DFT results

We ran DFT (PBEsol) on a neutral As-on-In antisite (site 1 of 4) in In4GaAsSb4 in R3m (30-atom cell, from the pure elements) and found that its E_f is 1.3 eV.
We ran AM05 on the neutral point defect V_Se (site 3 of 6) in ordered Sn0.5Ge0.5Se in P3m1 (36-atom cell, from the pure elements) (remark: doubtful: it includes the strain energy of another functional's geometry) and found that its E_f is 2.2 eV.
We ran DFT (PBEsol) on a neutral Li-on-Ag antisite (site 1 of 2) in LiAg3I4 in I-42m (32-atom cell, from the pure elements) and found that its E_f is -2.0 eV.
When the neutral point defect Al_W in AlNb6W in Pm-3 (32-atom cell, from the pure elements) is calculated with DFT (PBEsol), the E_f is -0.9 eV.
When the neutral point defect V_As in As2Sc3Te in P63/mmc (48-atom cell, from the pure elements) is calculated with r²SCAN+D3(BJ)+SOC (remark: doubtful: it includes the strain energy of another functional's geometry), the E_f is 4.5 eV.
When the neutral point defect H_i in Cl6InLi2Rb in R-3 (30-atom cell, from the pure elements) is calculated with DFT-LDA (remark: doubtful: it includes the strain energy of another functional's geometry), the E_f is 1.5 eV.
When the neutral point defect V_Nb in NbNiSi in Imma (36-atom cell, from the pure elements) is calculated with DFT (r2SCAN), the E_f is 3.0 eV.
When a neutral Ir-on-V antisite in VIr2Co in P4/mmm (32-atom cell, from the pure elements) is calculated with r²SCAN+SOC, the E_f is 2.5 eV.